HSE06 run on tellurium-I, C interstitial, using elemental reference phases for the atomic chemical potentials (remark: an unsure finite-size correction; a lower state may be missing; not checked against measurements) finished: ΔHf (EF = E_VBM + Eg/2) = 4.57 eV, preferred defect charge q with the electron chemical potential at mid-gap = -1 e, defect formation energy ΔHD,q (q = +2, EF = EV) = 4.31 eV, defect formation energy ΔHD,q (q = +1, EF = EV) = 4.42 eV, defect formation energy ΔHD,q (q = 0, EF = EV) = 4.62 eV, defect formation energy ΔHD,q (q = -1, EF = EV) = 4.93 eV
harmonic transition-state theory on r2SCAN+rVV10//rev-vdW-DF2 run on surface reaction MoBr* + H* → Mo* + HBr* on the Si-terminated Mo₃Si(110) surface (remark: the same calculation in rev-vdW-DF2 missed its lab check on barriers; only an estimate, as no saddle converged) finished: log10(kf/s⁻¹) at 200 °C, per site at unit coverages = -7.1, log10(kf/s⁻¹) at 300 °C, per site at unit coverages = -3.3, log10(kf/s⁻¹) at 400 °C, per site at unit coverages = -0.6, log10(k_rev/s⁻¹) at 300 °C, per site at unit coverages = 13.1
transition-state theory on r2SCAN+rVV10 run on amorphous HfO2 with 6.7 OH per nm², reaction Ru(cymene)(chd) → Ru(cymene)* + chd (Ru(cymene)(chd) = (1,3-cyclohexadiene)(p-cymene)ruthenium), 1.19 nm² cell, gas at 10 Pa (remark: this method missed its lab check on sticking probabilities; a lower path may exist; crowded by its periodic images; one patch of a glass that a learned potential made; with estimated vibrations) finished: log10 of net reaction events per site per second at 150 °C, disregarding competing reactions = -26.9, log10 of net reaction events per site per second at 250 °C, disregarding competing reactions = -21.0, log10 of net reaction events per site per second at 350 °C, disregarding competing reactions = -18.1, log10 of net reaction events per site per second at 450 °C, disregarding competing reactions = -15.9
a mean-field microkinetic model on r2SCAN+rVV10//rev-vdW-DF2 (worse than guessing on published processes) run on thermal ALD of Rh on Rh(111) from Rh(acac)(cod), then N2O, doses: 10 Pa for 2 s then 100 Pa for 10 s, with 5 s purges, acac: acetylacetonate, cod: 1,5-cyclooctadiene (remark: this model missed its lab check; the model has no sink for the precursor's carbon, so any that stays limits growth; the slab's lower magnetic state isn't used; self-limited growth, with solid C favoured) finished: net number of Rh atoms deposited per unit area per cycle at 300 °C = 1.4 atoms/nm²
RPBE on r2SCAN+rVV10 geometries run on Zn adatom on a free-standing h-BN monolayer with a 21.8° 5-7 grain boundary with N-N bonds (remark: the same calculation in r2SCAN+rVV10 missed its lab check) finished: binding energy at the global-minimum site with respect to the free atom, positive if bound = -0.12 eV, ΔETS for atom permeation, referenced to the gas-phase atom = 3.27 eV, energy relative to an adatom on the pristine sheet at its deepest site = 0.02 eV, relative energy of the pass-through transition state (zero: adatom on pristine sheet) = 3.17 eV
HSE06 run on LiLuSn (P6₃mc), r²SCAN geometry (remark: this method found a gap on its coarse mesh, which may be false) finished: specific Sharvin conductance, (0001) plane = 0.112 ×10¹⁵ S/m², specific Sharvin conductance, (101̄0) plane = 0.134 ×10¹⁵ S/m², specific Sharvin conductance, (112̄0) plane = 0.135 ×10¹⁵ S/m², specific Sharvin conductance, (101̄1) plane = 0.127 ×10¹⁵ S/m²
harmonic transition-state theory on rev-vdW-DF2 run on decomposition of an adsorbed C6 chain to adsorbed CCCC and adsorbed C2 on silicon-terminated NbSi₂(101̄2), chain-C6: a chain of bare carbon atoms (remark: this method missed its lab check on barriers) finished: log10(k1/s⁻¹), forward step, T = 200 °C = 4.1, log10(k1/s⁻¹), forward step, T = 300 °C = 5.8, log10(k1/s⁻¹), forward step, T = 400 °C = 7.0, log10(k_rev/s⁻¹) at 300 °C, per site at unit coverages = 4.9
r2SCAN+SOC + Boltzmann transport with a constant relaxation time run on LuCoC₂ (Amm2), relaxed using the r2SCAN functional, a the shortest axis and c the longest (remark: the same calculation in r2SCAN missed its lab check on Hall coefficients for a constant mean free path; a component's sign depends on the scattering that is assumed; so anisotropic that a polycrystal's value can lie far from the mean) finished: ordinary Hall coefficient R0 at 295 K in a weak field parallel to a (negative for electron-like carriers) = 6.34 ×10⁻¹⁰ m³/C, ordinary RH (B ∥ b, B → 0, 295 K) = -0.393 ×10⁻¹⁰ m³/C, ordinary Hall coefficient R0 in the low-field limit (T = 295 K, H ∥ c, negative for electrons) = -4.69 ×10⁻¹⁰ m³/C, direction-averaged ordinary low-field Hall coefficient RH at 295 K (negative for electrons) = 0.420 ×10⁻¹⁰ m³/C
r2SCAN+rVV10//rev-vdW-DF2 run on reaction AlH(acac)* → Al(acac)* + H* on Al-terminated RuAl(100), acac: acetylacetonate (remark: this method puts whole depositions too far uphill) finished: surface reaction energy ΔE, each adsorbate in its own cell = 1.07 eV
B3LYP-D4/C-PCM run on first transition state in the aqueous cleavage of the Si-C bond of Si(OH)2F-CH2SiH3 (a cluster model of SiC or SiCO) by acid hydrolysis with H3O⁺, 3 further explicit waters, etchant at 1 mol/L, direct path with no adduct; at this point: H transfer finished: Si–C(leaving group) distance = 1.908 Å, magnitude of the unstable-mode frequency = 1012 1/cm
a collision-limit estimate on ωB97M-V//PBE0-D3(BJ) run on gas-phase reaction [Mg(tBu)2]2 → 2 Mg(tBu)2 (remark: not checked against measurements) finished: log10 of the upper-bound first-order rate constant (s⁻¹) in the high-pressure limit at 200 °C = 7.4, log10 of the upper-bound first-order rate constant (s⁻¹) in the high-pressure limit at 300 °C = 9.6, log10 of the upper-bound first-order rate constant (s⁻¹) in the high-pressure limit at 400 °C = 11.1
r2SCAN on HSE06 geometries run on diamond cubic elemental silicon, substitutional Au adjacent to substitutional B, charge 0, spin 1, about C1 symmetry, nucleus: Si with 3 Si at 2.34 to 2.37 Å and 1 Au at 2.49 Å, 4.07 Å from the atom with the most spin (remark: the ground state is unsure; the isotropic part lacks core polarization) finished: ²⁹Si a_iso = -67.6 MHz, anisotropic part b of the silicon-29 hyperfine interaction (where A∥ = a + 2b) = -13.8 MHz
r²SCAN run on the (32-51) twin boundary in WC-type MoP finished: minimum Mo-Mo distance = 2.61 Å, shortest Mo–P interatomic distance = 2.27 Å, minimum P-P distance = 2.50 Å
r²SCAN run on amorphous In-Ga-Zn oxide (In:Ga:Zn = 2:3:1), Zn atom (bonded to 5 O; 3.56 Å from the defect) at an O vacancy (charge +2; the missing O was bonded to 1 In, 2 Ga and 1 Zn; nearest metals Ga at 1.9 Å, Ga at 2.2 Å, Zn at 2.3 Å, In at 2.7 Å and Ga at 3.0 Å) (remark: not checked against measurements; a learned potential made the glass; without the cell's charged background, about 0.2 eV higher per unit of positive charge; with the core hole its sign may differ) finished: initial-state contribution to the Zn 1s binding energy shift from the average over Zn atoms in the defect-free film = 0.46 eV, initial-state zinc 1s core-electron binding energy minus that of the same atom without the defect = -0.13 eV
r2SCAN-D4//ωB97X-D3(BJ) run on gas-phase SiF₂⁺ production via e⁻ + Si(CF₃)F₂ → SiF₂⁺ + CF₃ + 2e⁻ (remark: not checked against measurements) finished: thermochemical threshold Eth(0 K) = 12.01 eV
PBEsol on r2SCAN+rVV10 geometries run on substitutional Y on the Zr site with a paired O vacancy at the 180° domain boundary on the (010) plane in polar Pca2₁ ZrO₂, tetragonal mode preserved across the wall, polar layers in registry, charge state +1, defect pair at (0, 0, 0) and (0.25, -0.25, 0.25) in the nonpolar parent cell, 3-fold coordinated O site, one pair per 54 Å² of wall, wall motion with O remaining inside its cation tetrahedron (remark: not checked against measurements; the defect's form is only metastable; the wall slides freely from some places; uncorrected for its images' field, which can attract the wall) finished: overall energy barrier for the domain wall to pass the defect, easier direction = 0.491 eV, overall energy barrier for the domain wall to pass the defect, harder direction = 0.539 eV